At the DD-r²SCAN + one-dimensional multiphonon theory with HSE06 coupling level, Te on O's site in wurtzite ZnO (P63mc) (net spin 1 μB at charge +1 and 0 μB at charge 0) (remark: from an extrapolated curve; depends on where the coupling is taken; such values missed their lab check badly, and real capture can be far faster) shows a direct non-radiative multiphonon capture cross-section for holes at 300 K, defect initially in charge state 0 of 6.4e-18 cm². According to HISS + one-dimensional multiphonon theory with HSE06 coupling, the N_C–V_C pair in 4H-silicon carbide (#186) (on the hexagonal site of C and the quasi-cubic site of C, net spin 0 μB at charge +3 and 1 μB at charge +2, in a metastable form at charge +2) (remark: the pair isn't bound at some charges; from an extrapolated curve; other routes probably dominate; such values missed their lab check badly, and real capture can be far faster) has a direct multiphonon-emission cross section for conduction-band electron capture at 300 K, q = +3 of 4.1e-22 cm². At the HSE06 + one-dimensional multiphonon theory level, Si on Ga's site next to a vacancy of Ga in InGaZnO4 (P2/m) (with its cations ordered, net spin 1 μB at charge +1 and 0 μB at charge 0) (remark: one charge is never the lowest (negative U); the carrier changes its orbital on the way; from an extrapolated curve; such values missed their lab check badly, and real capture can be far faster) shows a direct non-radiative multiphonon capture cross-section for holes at 300 K, defect initially in charge state 0 of 3.6e-15 cm², a direct non-radiative multiphonon capture cross-section for holes at 150 K, defect initially in charge state 0 of 5.5e-15 cm², a direct non-radiative multiphonon capture cross-section for holes at 450 K, defect initially in charge state 0 of 2.7e-15 cm², a nonradiative hole capture coefficient at 300 K, direct multiphonon emission, for a centre initially in charge state 0 of 2.9e-08 cm³/s and an activation energy of the hole capture cross section near 300 K for charge state 0 of -0.02 eV. At the DD-r²SCAN + one-dimensional multiphonon theory with HSE06 coupling level, the H_i–O_i pair in monoclinic hafnia (net spin 0 μB at charge +1 and 1 μB at charge 0, in a metastable form at charge 0) (remark: a lower electronic state was found; one charge is never the lowest (negative U); from an extrapolated curve; other routes probably dominate; such values missed their lab check badly, and real capture can be far faster) shows a direct multiphonon-emission cross section for conduction-band electron capture at 300 K, q = +1 of 2.7e-14 cm². According to HSE06 + one-dimensional multiphonon theory, the Ga_Hf–V_O pair in ordered Hf0.5Zr0.5O2 (#7) (on the O site with 2 Hf + 1 Zr neighbours at a mean 2.11 Å, net spin 1 μB at charge 0 and 0 μB at charge -1) (remark: one charge is never the lowest (negative U); one vibration describes it poorly; such values missed their lab check badly, and real capture can be far faster) has a direct multiphonon-emission cross section for conduction-band electron capture at 300 K, q = 0 of 3.9e-17 cm², a direct multiphonon-emission cross section for conduction-band electron capture at 150 K, q = 0 of 2.9e-17 cm², a direct multiphonon-emission cross section for conduction-band electron capture at 450 K, q = 0 of 5.9e-17 cm², a direct multiphonon electron capture coefficient at 300 K for the defect in charge state 0 of 3.4e-10 cm³/s and an Ea of the electron capture cross section around 300 K, defect initially in charge state 0 of 0.02 eV. At the DD-r²SCAN + one-dimensional multiphonon theory with HSE06 coupling level, interstitial Ta in alpha-Al2O3 (R-3c) (net spin 2 μB at charge -1 and 1 μB at charge -2, in a metastable form at charge -2) (remark: one charge is never the lowest (negative U); the spin is unsure; other routes probably dominate; such values missed their lab check badly, and real capture can be far faster) shows a direct multiphonon-emission cross section for conduction-band electron capture at 300 K, q = -1 of 5e-20 cm². According to HISS + one-dimensional multiphonon theory with HSE06 coupling, Al on Ga's site next to Li on Ga's site in wurtzite GaN (P63mc) (net spin 2 μB at charge 0 and 1 μB at charge -1) (remark: from an extrapolated curve; near or past the s-wave limit, so it only shows fast capture; such values missed their lab check badly, and real capture can be far faster) has a direct non-radiative multiphonon capture cross-section for holes at 300 K, defect initially in charge state -1 of 4.1e-13 cm². At the DD-r²SCAN + one-dimensional multiphonon theory with HSE06 coupling level, the Al_Ga–V_O pair in β-gallium(III) oxide (on the O site with 3 Ga neighbours at a mean 1.91 Å and the Ga site with 6 O neighbours at a mean 2.00 Å, net spin 1 μB at charge +1 and 0 μB at charge 0, in a metastable form at charge 0) (remark: one charge is never the lowest (negative U); the pair isn't bound at some charges; one vibration describes it poorly; the host also self-traps holes; such values missed their lab check badly, and real capture can be far faster) shows a direct non-radiative multiphonon capture cross-section for holes at 300 K, defect initially in charge state 0 of 1.1e-20 cm². According to DD-r²SCAN + one-dimensional multiphonon theory with HSE06 coupling, the N_O–H_i pair in bixbyite indium(III) oxide (net spin 1 μB at charge +1 and 0 μB at charge 0, in a metastable form at charge +1) (remark: one charge is never the lowest (negative U); the host also self-traps holes; such values missed their lab check badly, and real capture can be far faster) has a direct non-radiative multiphonon capture cross-section for holes at 300 K, defect initially in charge state 0 of 5.3e-16 cm². According to DD-r²SCAN + one-dimensional multiphonon theory with HSE06 coupling, the S_As–V_Ga pair in gallium(III) arsenide (net spin 2 μB at charge 0 and 1 μB at charge -1) (remark: the spin is unsure; from an extrapolated curve; near or past the s-wave limit, so it only shows fast capture; such values missed their lab check badly, and real capture can be far faster) has a direct non-radiative multiphonon capture cross-section for holes at 300 K, defect initially in charge state -1 of 1.6e-13 cm².